We ran r²SCAN0 on CsI2Cl (R-3m) and found that its mixing energy relative to CsCl3 and CsI3 in the R-3m structure is 139.2 meV/atom.